DFT results

RhZn₂In (space group No. 119) / r2SCAN / unscreened free-carrier plasma energy ħω_p 5.23 eV / minimum unscreened ħω_p over polarizations 4.42 eV / lowest plasmon frequency 14.06 eV / total solar absorptance of an opaque surface 47 % / luminous transmittance T_lum for a 10 nm thin film 25 % / width of the energy range where the principal components of Re ε differ in sign 0.00 eV
C16H11ClOSe (space group P-1) / r2SCAN+rVV10 / mean Bader charge on carbon atoms -0.04 e / mean Bader charge on hydrogen atoms 0.07 e / mean Bader charge on oxygen atoms -1.07 e / mean Bader charge on selenium atoms 1.29 e / mean Bader charge on chlorine atoms -0.26 e
Sc₂Ir₂Al (space group No. 71) / r2SCAN / shear modulus 50.2 GPa / Young's modulus of elasticity 136 GPa / Poisson ratio 0.35 / crystal density 9.41 g/cm^3 / bulk modulus 151 GPa / elastic anisotropy index Aᵁ 1.6
Li2AcAlO4 (space group I-42m) / r2SCAN / electron effective mass m* 0.47 m_0
AsTe2 (space group P-3m1) / r2SCAN+rVV10 / E_f 0.08 eV atom⁻¹
barentsite (Na₇Al(CO₃)₂(HCO₃)₂F₄) / r2SCAN / mean Bader charge on sodium atoms 0.90 e / mean Bader charge on aluminum atoms 2.63 e / mean Bader charge on hydrogen atoms 0.65 e / mean Bader charge on carbon atoms 2.36 e / mean Bader charge on oxygen atoms -1.34 e / mean Bader charge on fluorine atoms -0.89 e
Sc6SiBi2 (space group P-62m) / r2SCAN / Bi 6p electron count per atom (filled states) 4.0 / Bi 6p-band center vs. EF (occupied states) -3.19 eV
C8H8CuN6O4 (space group P21/c) / r2SCAN+rVV10 / Cu 3d electron count per atom (filled states) 9.3 / band center ε_3d − E_VBM of occupied Cu states -2.74 eV / C 2p electron count per atom (filled states) 2.3 / band center ε_2p − E_VBM of occupied C states -6.47 eV / O 2p electron count per atom (filled states) 4.2 / band center ε_2p − E_VBM of occupied O states -5.42 eV